CH3CHCH adsorbed on Si-terminated MnP-type RhSi(011) (axes b < a < c) by optB88-vdW//rev-vdW-DF2 (remark: the same calculation in rev-vdW-DF2 missed its lab check) -> formation energy relative to CH4(g) and H2(g) 2.28 eV
CH3O adsorbed on the N termination of epsilon-TaN(10-11) by optB88-vdW//rev-vdW-DF2 (remark: the same calculation in rev-vdW-DF2 missed its lab check) -> formation energy referenced to gas-phase CH4, H2O and H2 -1.28 eV
Ti (titanium) (P63/mmc), neutral lattice vacancy by RPBE on r2SCAN geometries (remark: not checked against measurements) -> defect formation energy, ΔE_f 2.08 eV
CCHO adsorbed on Ir(211) by RPBE//rev-vdW-DF2 (remark: the same calculation in rev-vdW-DF2 missed its lab check) -> formation energy referenced to gas-phase CH4, H2O and H2 3.15 eV
Al(Me-amd)(CH3) adsorbed on Al/Ni-terminated NiAl(110), Me-amd: N,N'-dimethylacetamidinate by rev-vdW-DF2 (remark: this method missed its lab check) -> formation energy w.r.t. Al(s) + CH4(g) + NH3(g) + H2(g) 2.49 eV
Ir(PF3)4 on the silicon-terminated IrSi(011) surface, Miller index referred to axes b < a < c by optB88-vdW//rev-vdW-DF2 (remark: the same calculation in rev-vdW-DF2 missed its lab check; some starts fell apart, so it may be short-lived) -> formation energy w.r.t. Ir(s) + HF(g) + PH3(g) + H2(g) -9.35 eV
Si(CH3)2(OH) on Ru(0001) by r2SCAN+rVV10//rev-vdW-DF2 (remark: the same calculation in rev-vdW-DF2 missed its lab check) -> energy of formation from CH4(g), SiH4(g), H2O(g) and H2(g) -2.18 eV
F interstitial in amorphous In-Zn-O (In:Zn = 1:3), site of a threefold-coordinated fluoride anion at charge -1, F–Zn distances of 2.04, 2.09 and 2.26 Å, Fermi energy at the conduction band edge, with respect to ½F2 by HSE06 (remark: a learned potential made the glass; not checked against measurements; one site in one model) -> energy required to form the defect in charge state -1 -3.01 eV
Ti(CH3CH(CH2)CH3)Br3(ads) on Al3Ti(110) (Al termination) by rev-vdW-DF2 (remark: this method missed its lab check) -> formation energy w.r.t. Ti(s) + HBr(g) + CH4(g) + H2(g) -3.35 eV
F_O in amorphous In-Zn oxide (In:Zn = 1:1), replacing O that was bonded to In at 2.10, 2.14, 2.17 and 2.18 Å, Fermi energy at the conduction band edge, with respect to ½F2 and ½O2 by HISS (remark: a learned potential made the glass; not checked against measurements; one site in one model) -> energy required to form the defect in charge state +1 -0.73 eV, energy required to form the defect in charge state -1 1.22 eV
interstitial H at the interface between SiO2 and Si0.75Ge0.25(110) strained to the Si lattice, 0.6 Å into the Si0.75Ge0.25 from interface 2, bonded to 2 Si at charge +1, bonded to 1 Si at charge -1, Fermi level at the VBM of Si0.75Ge0.25, against H2 molecules by HISS (remark: one site in one model; not checked against measurements) -> formation energy of the +1 charge state 0.76 eV, formation energy of the 0 charge state 1.55 eV, formation energy of the -1 charge state 2.14 eV
CH3CC on Rh(111) by RPBE//rev-vdW-DF2 (remark: the same calculation in rev-vdW-DF2 missed its lab check) -> formation energy relative to CH4(g) and H2(g) 3.85 eV
interstitial oxygen in amorphous indium gallium zinc oxide (In:Ga:Zn = 2:1:2), at a site where it rests at charge 0 as a peroxide ion, with O bonded to Ga at 1.88 Å, Zn at 2.01 Å, and O bonded to In at 2.12 Å, Zn at 2.16 Å, In at 2.50 Å, Fermi level at the conduction band minimum, against ½O2 by r2SCAN (remark: a learned potential made the glass; not checked against measurements, and a related check on crystals missed; a single hole may be bound too weakly; one site in one model) -> energy required to form the defect in charge state -1 0.32 eV
SiH2CH2CHCH2(ads) on CoSi(100) with Co/Si termination by r2SCAN+rVV10//rev-vdW-DF2 (remark: the same calculation in rev-vdW-DF2 missed its lab check; the slab's lower magnetic state isn't used) -> formation energy referenced to gas-phase CH4, SiH4 and H2 0.57 eV
oxygen vacancy near the HfO2/Si(001) interface, 2.6 Å into the amorphous HfO2 from interface 2, the lower (001) face of Si against HfO2, at a site bonded to 3 Hf, Fermi level at the VBM of Si, against O2 molecules by r2SCAN (remark: one site in one model; not checked against measurements) -> formation energy of the +1 charge state 5.09 eV, formation energy of the 0 charge state 6.42 eV
SiH2I(ads) on Ti5Si3(0001) with Si/Ti termination by r2SCAN+rVV10//rev-vdW-DF2 (remark: the same calculation in rev-vdW-DF2 missed its lab check; run without spin, with rev-vdW-DF2's change with spin added; the program warned about an electronic state) -> formation energy referenced to gas-phase SiH4, HI and H2 -3.42 eV
interstitial Cl in amorphous In-Ga-Zn oxide (In:Ga:Zn = 2:1:1), at a site where it rests at charge -1 as a chloride ion, with Cl bonded to In at 2.62 Å, In at 2.65 Å, In at 2.77 Å, In at 2.96 Å, In at 2.97 Å, Fermi level at the conduction band minimum, against ½Cl2 by HISS (remark: a learned potential made the glass; not checked against measurements; one site in one model) -> energy required to form the defect in charge state -1 -0.66 eV
CH2N(C)CHC* on the Ni-terminated δ-Ni2Si(100) surface (axes b < a < c) by r2SCAN+rVV10//rev-vdW-DF2 (remark: the same calculation in rev-vdW-DF2 missed its lab check) -> formation energy referenced to gas-phase CH4, NH3 and H2 7.72 eV
cyclo[CCHCHCHCH] adsorbed on Mo/Si-terminated tetragonal MoSi2(110) by optB88-vdW//rev-vdW-DF2 (remark: the same calculation in rev-vdW-DF2 missed its lab check) -> formation energy relative to CH4(g) and H2(g) 5.10 eV
interstitial chlorine in amorphous indium gallium zinc oxide (In:Ga:Zn = 10:1:1), site average, E_F at the conduction-band edge, referenced to ½Cl2 by DD-PBE0 (remark: a learned potential made the glass; not checked against measurements) -> energy required to form the defect in charge state -1 -0.82 eV
N on O's site in amorphous In-Ga-Zn oxide (In:Ga:Zn = 1:4:1), at an O site originally bonded to Ga at 1.82 Å, Zn at 1.96 Å, In at 2.08 Å, Fermi level at the conduction band minimum, against ½N2 and ½O2 by HSE06 (relaxed in HSE06) (remark: a learned potential made the glass; not checked against measurements, and a related check on crystals missed; one site in one model) -> energy required to form the defect in charge state +1 6.05 eV, energy required to form the defect in charge state 0 4.54 eV, energy required to form the defect in charge state -1 3.99 eV
N on O's site in amorphous In-Ga oxide (In:Ga = 2:1), at an O site originally bonded to Ga at 1.90 Å, In at 2.14 Å, In at 2.20 Å, In at 2.43 Å, Fermi level at the conduction band minimum, against ½N2 and ½O2 by HISS (remark: a learned potential made the glass; not checked against measurements, and a related check on crystals missed; a single hole may be bound too weakly; one site in one model) -> energy required to form the defect in charge state 0 5.10 eV
CH3CH2CH2 on Co(0001) by optB88-vdW//rev-vdW-DF2 (remark: the same calculation in rev-vdW-DF2 missed its lab check) -> formation energy relative to CH4(g) and H2(g) 1.57 eV
+2 charged peroxide defect (self-trapped holes) in amorphous indium gallium zinc oxide (In:Ga:Zn = 1:2:1), location: within a few Å of O (VBM site), original bonds: Zn 1.89 Å, Zn 1.92 Å, Zn 1.94 Å, Fermi level: CBM, reference: defect-free film by HSE06 (relaxed in HSE06) (remark: a learned potential made the glass; not checked against measurements, and a related check on crystals missed; one site in one model; includes a lasting rearrangement of the glass) -> energy required to form the defect in charge state +2 4.11 eV
SiF on Mo(110) with 14.3 preadsorbed Si atoms per nm², 1.12 nm² surface supercell by optB88-vdW//rev-vdW-DF2 (remark: the same calculation in rev-vdW-DF2 missed its lab check on clean surfaces) -> formation energy referenced to gas-phase HF, SiH4 and H2 -1.31 eV, E_ads − E_ads(clean surface), positive if weaker 1.31 eV
atomic H adsorbed on Al/Sc-terminated Al3Sc(111) precovered with 6.9 H per nm², 2.03 nm² surface supercell by rev-vdW-DF2 (remark: this method missed its lab check on clean surfaces; the search may have missed a lower arrangement of the layer) -> E_f [reference species: H2(g)] -0.18 eV
CH3CH2CH2CH on Si-terminated NbSi2(10-12) by rev-vdW-DF2 (remark: this method missed its lab check) -> formation energy relative to CH4(g) and H2(g) 2.19 eV
O interstitial in amorphous Ga-Zn-O (Ga:Zn = 5:1), where, in charge state 0, a peroxide bond joins an O with 1.94 and 2.03 Å bonds to Ga and an O with 1.91 and 2.08 Å bonds to Ga, E_F at the conduction band bottom, referenced to half the energy of O2 by HSE06 (relaxed in HSE06) (remark: a learned potential made the glass; not checked against measurements, and a related check on crystals missed; one site in one model) -> energy required to form the defect in charge state 0 1.21 eV, energy required to form the defect in charge state -2 -2.44 eV
CHCHCHC adsorbed on the TiSi2 (131) facet terminated by silicon and titanium (C54 structure, a axis shortest, c axis longest) by rev-vdW-DF2 (remark: this method missed its lab check) -> formation energy relative to CH4(g) and H2(g) 3.51 eV
interstitial oxygen in amorphous indium gallium zinc oxide (In:Ga:Zn = 3:1:1), site where it relaxes to a peroxide ion in the 0 charge state, one O coordinated to In at 2.19 and 2.25 Å, the other to Zn at 2.05 Å and In at 2.23 Å, Fermi level at the CBM, relative to ½O2 by r2SCAN (remark: a learned potential made the glass; not checked against measurements, and a related check on crystals missed; a single hole may be bound too weakly; one site in one model) -> energy required to form the defect in charge state -1 0.45 eV
interstitial O near the a-SiO2/a-InGaZnO4 interface, within amorphous InGaZnO4, 1.1 Å off interface 2, attached to 3 In in charge state q = +2, to 1 Ga and 2 Zn in charge state q = -2, electron chemical potential at the VBM of a-InGaZnO4, O2 molecules as reference by HISS (remark: one site in one model; the defect moves or rebonds away from this site; not checked against measurements) -> formation energy of the +1 charge state -0.88 eV, formation energy of the 0 charge state 0.77 eV
AlH3Br adsorbed on Al-terminated γ-TiAl(110) by r2SCAN+rVV10//rev-vdW-DF2 (remark: the same calculation in rev-vdW-DF2 missed its lab check; a bond is so stretched that an adsorbate may be little more than its pieces; some starts fell apart, so it may be short-lived; the slab's lower magnetic state isn't used) -> E_form (ref. Al(s), HBr(g), H2(g)) -2.84 eV